First-principles data

DFT (r2SCAN) run on Ti2ON [P4/mmm, tetragonal] (remark: the magnetic order is undecided) finished: net magnetization = 0.00 μB/atom
r2SCAN+rVV10 run on AuSb [Pmma, orthorhombic] finished: calculated band gap Eg = 0.00 eV